Calculated properties

Al₃AuCa₃Si₂ (No. 189) by r2SCAN => absorption of a small sphere in water (400 to 700 nm) 12 μm²/μm³, absorption of a small sphere in water (700 to 1350 nm) 2.2 μm²/μm³
Ag₃Ba₂Sn₄Zn (No. 115) by r2SCAN => absorption of a small sphere in water (400 to 700 nm) 19 μm²/μm³, absorption of a small sphere in water (700 to 1350 nm) 8.7 μm²/μm³
HfZr2InC (P4/mmm) by r2SCAN => absorption of a small sphere in water (400 to 700 nm) 7.5 μm²/μm³, absorption of a small sphere in water (700 to 1350 nm) 5.0 μm²/μm³
Mn₂TiV (No. 225) by r2SCAN => absorption of a small sphere in water (400 to 700 nm) 12 μm²/μm³, absorption of a small sphere in water (700 to 1350 nm) 4.6 μm²/μm³
Pd₂RhSn₄ (No. 12) by r2SCAN => absorption of a small sphere in water (400 to 700 nm) 15 μm²/μm³, absorption of a small sphere in water (700 to 1350 nm) 4.2 μm²/μm³
AsBi (No. 225) by r²SCAN+rVV10 => absorption of a small sphere in water (400 to 700 nm) 2.1 μm²/μm³, absorption of a small sphere in water (700 to 1350 nm) 0.54 μm²/μm³
BNaPt₃ (No. 191) by r2SCAN => absorption of a small sphere in water (400 to 700 nm) 20 μm²/μm³, absorption of a small sphere in water (700 to 1350 nm) 4.7 μm²/μm³
RhSn₂Sr (No. 63) by r2SCAN => absorption of a small sphere in water (400 to 700 nm) 19 μm²/μm³, absorption of a small sphere in water (700 to 1350 nm) 8.8 μm²/μm³